{"compound": "pristine RuAl (110) facet", "system": "surface Ru atom (bonded to 6 Al and 4 Ru, and to Si of the adsorbate; 0.1 Å above the adsorbate-free surface's top heavy atom) beside reacted SiH2 (split into SiH (on Ru) and H (on Ru)), adsorbate coverage of 1.00 per nm²", "method": "r²SCAN on r²SCAN+rVV10 geometries", "remark": "other products may be lower", "net Bader charge of the ruthenium atom in the ground state [e]": -1.99, "net Bader charge of the core-ionized ruthenium atom, core-hole charge included [e]": -1.82}